First-principles data

| Crystal | Space group | Case | Functional | Result |
|---|---|---|---|---|
| intermetallic Ti$_3$Fe | Immm | - | DFT (r2SCAN) | elongation of the Wulff polyhedron 1.01; Wulff shape flatness 1.09; relative area of the most exposed facet family in the Wulff construction 30 %; Wulff-shape surface energy Σγ_hkl A$_{hkl}$/ΣA_hkl 2.11 J/m2; 5 nm particle formation energy 0.169 eV per atom; particle sphericity from the Wulff construction 0.97 |
| Zr$_5$Te$_6$ (zirconium telluride) | P$\bar{3}$m1 | - | r2SCAN+rVV10 | mean atomic volume 26 Å3/atom |
| MgAlON | R3m | - | r2SCAN+rVV10 | mean atomic volume 11 Å3/atom |
| ordered Mg$_{0.8}$Cd$_{0.2}$Se | P3m1 | substitutional P on the Se site (P$_\text{Se}$) | the study of a defect (r2SCAN+rVV10, along one configuration coordinate) | full width at half height of the defect luminescence band at 300 K 0.34 eV; Huang–Rhys parameter S of the defect center 11.5 |
| ordered Mg$_{0.5}$Zn$_{0.5}$S | P$\bar{4}$m2 | neutral missing Zn atom (v$_\text{Zn}$) | r2SCAN+rVV10 | change in net magnetic moment per vacancy 0.00 μB |
| V6SiC3 | P21/m | - | DFT (r2SCAN) | crystallographic density D$_x$ 5.68 g/cm^3; energy relative to the most stable decomposition products 91 meV per atom; atomization energy per atom 6.10 eV per atom; density of states at the Fermi energy 0.54 per eV per atom |
| Sc$_5$Zr$_3$N$_8$ (scandium zirconium nitride) | R$\bar{3}$m | - | r2SCAN+rVV10 | bulk modulus 235 GPa |
| BIBO (BiB$_3$O$_6$) | - | species: O2 | DFT (r2SCAN) | reaction energy for O$_2$ evolution 5.32 eV per molecule; relative mass loss Δm/m$_0$ for the first O$_2$ release step 7.1 % |
| Pb$_2$Bi$_2$Te$_5$ (lead bismuth telluride) | P$\bar{3}$m1 | - | r2SCAN+rVV10 | elongation of the Wulff polyhedron 1; Wulff shape flatness 2.59; relative area of the most exposed facet family in the Wulff construction 56 %; Wulff-shape surface energy Σγ_hkl A$_{hkl}$/ΣA_hkl 0.28 J/m2; 5 nm particle formation energy -0.272 eV per atom; particle sphericity from the Wulff construction 0.78 |
| PrTiGe (praseodymium titanium germanide) | P4/nmm | - | DFT (r2SCAN) | crystallographic density D$_x$ 6.25 g/cm^3; energy relative to the most stable decomposition products 5 meV per atom; density of states at the Fermi energy 0.50 per eV per atom |
| Cu$_{72}$TlSi$_{23}$ (copper thallium silicide) | P$\bar{6}$m2 | no spin | DFT (r2SCAN) | enthalpy of formation 0.0 eV per atom |
| AgCuCdSiS$_4$ | I$\bar{4}$ | - | hybrid DFT (HSE06) | mean atomic volume 21 Å3/atom |